Compound & Symmetry & Case & Theory & Result & expt. \\
\hline
monoclinic EuHfF$_{7}$ & P2$_{1}$, #4 & - & r2SCAN+rVV10 & ρ 5.48 g/cm^3; energy above the convex hull of competing phases 51 meV atom⁻¹; cohesive energy 5.75 eV per atom & - \\
orthorhombic Ni$_{7}$Ge$_{4}$ & Imm2, #44 & (1 0 3) face, non-spin-polarized & r²SCAN & E$_{surf}$ 1.45 J/m^2 & - \\
trigonal BaSb$_{2}$O$_{6}$ & P$\bar{3}$1m, #162 & - & diffusion Monte Carlo on cohesion (with LDA's fixed nodes, against r2SCAN) & cohesive energy correction ΔE$_{coh}$ from diffusion quantum Monte Carlo 0.03 eV per atom & - \\
monoclinic Sc$_{2}$OSe$_{2}$ & C2/m, #12 & - & r²SCAN & magnetization M 0.00 Bohr magnetons per atom & - \\
TlAl(CO3)2 & R-3 & - & r²SCAN & ΔE$_{f}$ -1.85 eV per atom & - \\
InSiSe3 & P-31m & - & HSE & computed band gap 1.74 eV & - \\
NiAs-type MnSb & P63/mmc & - & r²SCAN & magnetization M 1.86 Bohr magnetons per atom & saturation moment per atom 1.76 μB (extrapolated to 0 K) \\
monoclinic Ca$_{4}$MgO$_{5}$ & C2/m, #12 & - & r²SCAN & magnetization M 0.00 Bohr magnetons per atom & - \\